Calculated properties

Calculations on a surface Ru atom (bonded to 9 Ru, and to O of the adsorbate; level with the adsorbate-free surface's top heavy atom) beside intact adsorbed butanal on pristine ruthenium (0001) substrate (0.99 nm⁻² coverage) with RPBE ΔSCF on r2SCAN+rVV10 geometries (remark: its lab check passed, but had no case like this) yield a Ru 3d5/2 binding energy (referenced to the Fermi level, calibrated to one measured line) of 279.83 eV and a Ru 3d5/2 binding energy shift relative to the substrate peak of -0.16 eV.